First-principles data

La₂CdTiO₆ (space group Fm3̄m, #225)
functional: CHGNet 0.3.0 (machine-learned potential)
volume: 13.7 Å³ per atom

Ge₃Si (space group P4̄m2, #115)
functional: PET-MAD-S 1.6 (machine-learned potential)
elastic constant C44: 51.74 GPa
Poisson's ratio (Hill average): 0.252
Vickers hardness (empirical estimate): 6.342 GPa
longitudinal speed of sound in a polycrystal: 5.238 km/s
transverse speed of sound in a polycrystal: 3.017 km/s
elastic Debye temperature: 355.2 K

Ga₅AlN₆ (space group P31m, #157)
functional: SCAN
mean electron effective mass: 0.21 electron masses

ZrTiO4 (space group P21212), -0.5% biaxial strain in the (010) plane
functional: PBE
static dielectric constant: 101.9
experiment: unstrained ZrTiO4 (Pbcn): static permittivity = 42

Ge₃SiO₈ (space group Cc, #9)
functional: SevenNet-l3i5 (machine-learned potential)
volume: 9.3 Å³ per atom

TaNb₃N₄ (space group P6̄m2, #187)
functional: optB86b-vdW
density of states within about 0.2 eV of the Fermi level: 0.081 states/eV per atom

Ga₃SbAs₂ (space group P3m1, #156)
functional: MACE-MPA-0 (machine-learned potential)
volume: 25.7 Å³ per atom

Ga₃B₂P₃Sb₂ (space group R3m, #160)
functional: LDA
remark: doubtful: it includes the strain energy of another functional's geometry
formation energy: 0.06 eV per atom